First-principles data

- Mn2GaAlSn2 intermetallic (P4mm), spin-polarized, FM: PBE formation energy -0.06 eV per atom